DFT results

Task: estimate the rev-vdW-DF2 result for AlCl3 adsorbed on bare WC(0001), ending in W (coverage 1.14 per nm², intact) (remark: at best metastable, as a reacted form is lower in r2SCAN+rVV10).
Answer: shortest bond from adsorbate Al to surface W 2.76 Å